Calculated properties

Formula; Case; Theory; Outward normal displacement of Cu at t = 143.52 fs [Å]; Outward normal displacement of Cu at t = 188.17 fs [Å]
(100) surface of copper, initially bare, with 1.0 chlorine atoms added per square nanometer; recoil ejection of Cu from the surface, θ = 0° kick along the outward normal to Cu, 5.337 eV, anchored by 8 Cu-Cu and 1 Cu-Cl bonds, 1.67 Å below the highest atom, 1.01 nm² cell, 0 K, single trajectory; r2SCAN molecular dynamics; 3.54; 4.01